hybrid DFT (HSE06) gives the point defect V(Si) in β-Y2Si2O7 (space group C2/m, monoclinic) a (+/2+) double donor level above the valence band of 1.61 eV, a (+/2+) double donor level below the conduction band of 4.99 eV, a (0/+) donor level above the valence band of 2.40 eV, a (0/+) donor level below the conduction band of 4.20 eV, a (2−/0) transition level above the valence band of 2.94 eV and a (2−/0) transition level below the conduction band of 3.65 eV.
r2SCAN with HSE06 band edges predicts that the point defect F(O) in Mg3V2O8 (space group R-3m, rhombohedral) (site 18h at 0.15 0.85 0.58, in the growth that favours it most) has a formation energy ΔE_f with the Fermi level at the center of the bandgap of 0.49 eV.
r2SCAN+U predicts that MnSc2SnO6(01-12) (space group R3, rhombohedral) (top layer 2 O, then Mn, from the bulk band edges) has an ionization potential of 5.29 eV.
DFT (r2SCAN) gives SrBi2Ta2O9(010) (space group Aea2, orthorhombic) (top layer a half-occupied layer of O, then Bi and, on the other side, top layer a half-occupied layer of O, then Ta) an average surface energy of the two slab faces of 1.15 J/m2, an E_SS − E_V (filled surface states) of 0.20 eV and a tensile surface stress averaged over both faces and all in-plane directions of 0.1 N/m.
DFT (r2SCAN) gives a disordered solid solution of Mg0.067Zn0.933O (space group P63mc, hexagonal) a ΔE_f of -1.72 eV per atom.
r2SCAN with HSE06 band edges predicts that the point defect V(O) in Tm4O4(BO3)Cl (space group P21/c, monoclinic) (site 4e at 0.08 0.62 0.59) (remark: further charges may be stable) has an emission FWHM at 300 K for hole capture in charge state +1 of 0.71 eV.
hybrid DFT (HSE06) predicts that the point defect O(i) in Rb2In2(Te4O10)(TeO3)2 (space group P-1, triclinic) has a (0/2+) transition level above the valence band of 0.99 eV, a (0/2+) transition level below the conduction band of 3.32 eV, a (−/0) acceptor level above the valence band of 1.84 eV, a (−/0) acceptor level below the conduction band of 2.47 eV, a (2−/−) double acceptor level above the valence band of 2.34 eV and a (2−/−) double acceptor level below the conduction band of 1.97 eV.
DFT (r2SCAN) gives B2AsP(101) (space group I-42d, tetragonal) (top layer As, then B and, on the other side, top layer B, then As) an average surface energy of the two slab faces of 2.27 J/m2 and a tensile surface stress averaged over both faces and all in-plane directions of 3.4 N/m.
r2SCAN with HSE06 band edges predicts that Sr vacancy in SrSiO3 (space group Pm-3m) has a FWHM at 300 K of the luminescence from electron capture by a centre of charge -1 of 0.73 eV.
r2SCAN+U gives the (11-1) facet of MnO(SO4) (space group C2/c, monoclinic) (top layer O, then Mn, from the bulk band edges) an electron affinity χ of 6.26 eV.
r2SCAN+rVV10 with HSE06 band edges predicts that Cl on O's site in C4H4BrN2NaO3 (space group C2/c) (site 8f at 0.15 0.36 0.86) has a (0/+) donor level above the valence band of 1.77 eV, a (0/+) donor level below the conduction band of 2.70 eV, a (−/0) acceptor level above the valence band of 3.93 eV and a (−/0) acceptor level below the conduction band of 0.54 eV.
DFT (r2SCAN) predicts that a neutral Pt vacancy in fluorite-type PtSn2 (space group Fm-3m) (Pt-rich) has a defect formation enthalpy ΔH_f of 1.98 eV.